Within RPA@PBEsol//r²SCAN+rVV10, ZnEt2 adsorbed on fluorinated monoclinic HfO2(-111), with 18.3 F per nm² (molecularly adsorbed at 0.76 per nm²) (remark: not checked against measurements; the surface is metastable, as it has a lower form; a bond of the surface opens) is found to have an E_ad (negative values indicate attraction to the surface) of -0.45 eV.

Within HSE06 on r²SCAN geometries, an O atom (bonded to 2 In and 2 Zn; 3.87 Å from the defect) at an O vacancy holding one H (charge -1; as H on metal; the missing O was bonded to 1 In, 1 Ga and 1 Zn; nearest metals In at 1.9 Å, Ga at 2.1 Å, Zn at 2.1 Å, Ga at 2.8 Å and Ga at 3.2 Å) in amorphous InGaZnO₄ (remark: such values missed their lab check; a learned potential made the glass; it may ionize in a larger cell; metals trap two of the electrons, and in HSE06 such forms are almost never as stable as charge +1) is found to have a C_Q (e²qQ/h) of ¹⁷O of -1.95 MHz.